Calculated properties

Na4OBr2 (No. 139) by optPBE-vdW → calculated E_g (direct) 2.050 eV